ZnAg₂SiO₄ [Pc, no. 7], biaxially strained by +1.6% in the (001) plane by DFT (PBEsol) => energy relative to the unstrained cell 1.990 meV/atom, mean in-plane stress, positive in tension 1.699 GPa
AgInSn [C2/m], -1% uniaxial strain along [001] by DFT (PBEsol) => density of states within about 0.2 eV of the Fermi level 0.449 states/eV per atom
Bi₂SbS₄ [Imma, no. 74] by r2SCAN meta-GGA => density of states within about 0.4 eV of the Fermi level 0.320 states/eV per atom
Sn₆CoPd [R3̄, no. 148] by DFT-LDA => density of states within about 0.2 eV of the Fermi level 0.638 states/eV per atom
C₂₄H₁₆S₂ [P2₁/c, no. 14], at 2 GPa by r2SCAN+D3(BJ) => mean electron mass 2.06 m_e
CoPd3Ni4 [I4/mmm] by r2SCAN meta-GGA => bulk modulus 197 GPa
TiW4 [Fmmm] by TM => density of states within about 0.2 eV of the Fermi level 0.646 states/eV per atom
SnCdO₃ [R3̄, no. 148], in the MgSnO₃ lattice by HSE06 hybrid DFT => theoretical band gap 3.63 eV; vs measured: unstrained SnCdO3 (ilmenite, R-3): band gap 3.07 eV